Crystal  Space group  Case  Functional  Remark  E_f(q = +1, E_F = E_VBM) [eV]  E_f(q = -1, E_F = E_VBM) [eV]
YAl3N4  Cm  O on N's site, site 2a at 0.57 0 0.27, in the growth that favours it most  r2SCAN with HSE06 band edges  further charges may be stable  -2.64  4.53